HSE06-D3(BJ) on r2SCAN+rVV10 geometries predicts that a SnSSe (Se-Sn-S from the bottom) on HfSe$_{2}$ bilayer with the top layer displaced halfway from the AbC AbC toward the AbC BcA stacking (sites lettered from the bottom, anions in capitals, strained to a common lattice) (remark: not checked against measurements) has an electrostatic potential offset between vacuum plateaus (top minus bottom) of -330.9 mV. rev-vdW-DF2 gives a bilayer of PtSSe (Se-Pt-S from the bottom) on PtS2 in AbC AbC stacking (sites lettered from the bottom, anions in capitals, strained to a common lattice) (remark: not checked against measurements) an electrostatic potential offset between vacuum plateaus (top minus bottom) of -460.3 mV, an interlayer shear frequency ω$_{S}$ in the rigid-layer model of 25.4 cm-1 and an out-of-plane rigid-layer mode frequency of 24.9 cm-1. rev-vdW-DF2 gives SnSSe (S-Sn-Se from the top) on ZrSe$_{2}$ in the AbC AbC stacking (sites lettered from the bottom, anions in capitals, strained to a common lattice) (remark: not checked against measurements) an electrostatic potential offset between vacuum plateaus (top minus bottom) of -338.4 mV, an interlayer shear frequency ω$_{S}$ in the rigid-layer model of 17.1 cm-1 and an out-of-plane rigid-layer mode frequency of 32.0 cm-1. HSE06-D3(BJ) on r2SCAN+rVV10 geometries predicts that a two-layer stack of MgCl$_{2}$ atop PtSe$_{2}$ in the antiparallel registry lying halfway between AbC AcB and AbC BaC (sites lettered from the bottom, anions in capitals, strained to a common lattice) (remark: not checked against measurements) has an electrostatic potential offset between vacuum plateaus (top minus bottom) of 123.8 mV. rev-vdW-DF2 predicts that a van der Waals heterobilayer of ZnBr$_{2}$ (CdI$_{2}$ structure) on HfSe$_{2}$, antiparallel, in AbC BaC stacking (sites lettered from the bottom, anions in capitals, strained to a common lattice) (remark: not checked against measurements) has an electrostatic potential offset between vacuum plateaus (top minus bottom) of 49.0 mV, an interlayer shear frequency ω$_{S}$ in the rigid-layer model of 11.3 cm-1 and an out-of-plane rigid-layer mode frequency of 27.3 cm-1. r2SCAN+rVV10 gives a bilayer of α-In2Se3-type Al2Se3 (fourfold side down) in AbBcA BaAcB stacking (sites lettered from the bottom, anions in capitals) (remark: not checked against measurements; rough, as the gap is nearly or fully closed) an electrostatic potential offset between vacuum plateaus (top minus bottom) of -3820.0 mV and an interlayer electron transfer (bottom to top) of -1.81 ×10¹² cm⁻². rev-vdW-DF2 predicts that a single GaSe-type AlSe layer on a single SnS$_{2}$ layer in parallel orientation and AbC AbbA registry (sites lettered from the bottom, anions in capitals, strained to a common lattice) (remark: not checked against measurements) has an electrostatic potential offset between vacuum plateaus (top minus bottom) of 167.2 mV, an interlayer shear frequency ω$_{S}$ in the rigid-layer model of 18.4 cm-1 and an out-of-plane rigid-layer mode frequency of 31.1 cm-1. optB86b-vdW predicts that a bilayer of GaSe-type GaInSe2 (Se-Ga-In-Se from the bottom) on SnSe2 in AbC CaaC stacking (sites lettered from the bottom, anions in capitals, strained to a common lattice) (remark: not checked against measurements) has an electrostatic potential offset between vacuum plateaus (top minus bottom) of -173.2 mV. rev-vdW-DF2 gives a two-layer HfSSe on ZrS$_{2}$ heterostructure in the AbC BaC stacking, with Se-Hf-S sequence from the bottom in the top layer (sites lettered from the bottom, anions in capitals, strained to a common lattice) (remark: not checked against measurements) an electrostatic potential offset between vacuum plateaus (top minus bottom) of -28.6 mV, an interlayer shear frequency ω$_{S}$ in the rigid-layer model of 14.1 cm-1 and an out-of-plane rigid-layer mode frequency of 34.1 cm-1. rev-vdW-DF2 predicts that the MoSSe/BP bilayer (MoSSe as S-Mo-Se from the bottom, BP uppermost) in AbA Ba stacking (sites lettered from the bottom, anions in capitals, strained to a common lattice) (remark: not checked against measurements) has an electrostatic potential offset between vacuum plateaus (top minus bottom) of 860.9 mV, an interlayer shear frequency ω$_{S}$ in the rigid-layer model of 13.0 cm-1 and an out-of-plane rigid-layer mode frequency of 53.5 cm-1. rev-vdW-DF2 gives a bilayer of PtSSe (S-Pt-Se from the bottom) in AbC AcB stacking (sites lettered from the bottom, anions in capitals) (remark: not checked against measurements) an electrostatic potential offset between vacuum plateaus (top minus bottom) of 1254.4 mV, an interlayer shear frequency ω$_{S}$ in the rigid-layer model of 18.1 cm-1 and an out-of-plane rigid-layer mode frequency of 28.5 cm-1. HSE06-D3(BJ) on r2SCAN+rVV10 geometries gives a bilayer of GaSe-type Ga2SSe (Se-Ga-Ga-S from the bottom) on PtSe2 midway between AbC AbbA and AbC BccB stacking (sites lettered from the bottom, anions in capitals, strained to a common lattice) (remark: not checked against measurements) an electrostatic potential offset between vacuum plateaus (top minus bottom) of -110.8 mV. optB86b-vdW predicts that a bilayer of PtSSe (S-Pt-Se from the bottom) on ZrS2 midway between AbC AbC and AbC BcA stacking (sites lettered from the bottom, anions in capitals, strained to a common lattice) (remark: not checked against measurements) has an electrostatic potential offset between vacuum plateaus (top minus bottom) of 704.1 mV. optB86b-vdW gives a bilayer of H-WSeTe (Se-W-Te from the bottom) in AbA CaC stacking (sites lettered from the bottom, anions in capitals) (remark: not checked against measurements) an electrostatic potential offset between vacuum plateaus (top minus bottom) of 1307.7 mV, an interlayer shear frequency ω$_{S}$ in the rigid-layer model of 13.1 cm-1 and an out-of-plane rigid-layer mode frequency of 23.6 cm-1. optB86b-vdW predicts that a two-layer HfSSe on HfS$_{2}$ heterostructure in the AbC CaB stacking, with S-Hf-Se sequence from the bottom in the top layer (sites lettered from the bottom, anions in capitals, strained to a common lattice) (remark: not checked against measurements) has an electrostatic potential offset between vacuum plateaus (top minus bottom) of 3.2 mV. HSE06-D3(BJ) on r2SCAN+rVV10 geometries predicts that a bilayer of ZrSSe (Se-Zr-S from the bottom) on PtSe2 in AbC AbC stacking (sites lettered from the bottom, anions in capitals, strained to a common lattice) (remark: not checked against measurements) has an electrostatic potential offset between vacuum plateaus (top minus bottom) of 62.8 mV. rev-vdW-DF2 predicts that bilayer of CdI$_{2}$-type ZnBr$_{2}$ on ZrSe$_{2}$ in parallel AbC AbC stacking (sites lettered from the bottom) (sites lettered from the bottom, anions in capitals, strained to a common lattice) (remark: not checked against measurements) has an electrostatic potential offset between vacuum plateaus (top minus bottom) of 113.5 mV, an interlayer shear frequency ω$_{S}$ in the rigid-layer model of 15.8 cm-1 and an out-of-plane rigid-layer mode frequency of 30.4 cm-1. rev-vdW-DF2 predicts that a van der Waals bilayer of WSSe in AbA BcB registry with the S sides of its two S-W-Se layers facing each other (at -4% biaxial strain, sites lettered from the bottom, anions in capitals) (remark: not checked against measurements) has an electrostatic potential offset between vacuum plateaus (top minus bottom) of -59.4 mV, an interlayer shear frequency ω$_{S}$ in the rigid-layer model of 15.8 cm-1, an out-of-plane rigid-layer mode frequency of 26.9 cm-1, an energy difference between the two topmost valence bands at K of 62 meV and a mean on-site electrostatic potential of the top layer with respect to that of the bottom layer of -57.6 mV. HSE06-D3(BJ) on r2SCAN+rVV10 geometries gives a bilayer of GaSe-type In2SeTe (Se-In-In-Te from the bottom) in AbbA AbbA stacking (sites lettered from the bottom, anions in capitals) (remark: not checked against measurements) an electrostatic potential offset between vacuum plateaus (top minus bottom) of 574.2 mV. HSE06-D3(BJ) on r2SCAN+rVV10 geometries predicts that a bilayer of GaSe-type Ga2SSe (S-Ga-Ga-Se from the bottom) on H-MoTe2 in AbA AbbA stacking (sites lettered from the bottom, anions in capitals, strained to a common lattice) (remark: not checked against measurements) has an electrostatic potential offset between vacuum plateaus (top minus bottom) of 243.0 mV. HSE06-D3(BJ) on r2SCAN+rVV10 geometries predicts that a 5-layer stack of H-MoTe2 in AbA BcB CaC AbA CaC stacking (sites lettered from the bottom, anions in capitals) (remark: not checked against measurements) has an electrostatic potential offset between vacuum plateaus (top minus bottom) of -107.6 mV and a 2D electric polarization along the upward surface normal of -0.953 pC/m. rev-vdW-DF2 predicts that a van der Waals heterobilayer of ZnBr$_{2}$ (CdI$_{2}$ structure) on SnSe$_{2}$, antiparallel, in AbC BaC stacking (sites lettered from the bottom, anions in capitals, strained to a common lattice) (remark: not checked against measurements) has an electrostatic potential offset between vacuum plateaus (top minus bottom) of 99.3 mV, an interlayer shear frequency ω$_{S}$ in the rigid-layer model of 14.0 cm-1 and an out-of-plane rigid-layer mode frequency of 27.0 cm-1. rev-vdW-DF2 gives bilayer of CdI$_{2}$-type ZnBr$_{2}$ on PtSe$_{2}$ in parallel AbC AbC stacking (sites lettered from the bottom) (sites lettered from the bottom, anions in capitals, strained to a common lattice) (remark: not checked against measurements) an electrostatic potential offset between vacuum plateaus (top minus bottom) of 231.8 mV, an interlayer shear frequency ω$_{S}$ in the rigid-layer model of 14.5 cm-1 and an out-of-plane rigid-layer mode frequency of 25.3 cm-1. HSE06-D3(BJ) on r2SCAN+rVV10 geometries gives a bilayer of GaSe-type GaInS2 (S-Ga-In-S from the bottom) on PtSe2 midway between AbC AbbA and AbC BccB stacking (sites lettered from the bottom, anions in capitals, strained to a common lattice) (remark: not checked against measurements) an electrostatic potential offset between vacuum plateaus (top minus bottom) of -363.6 mV.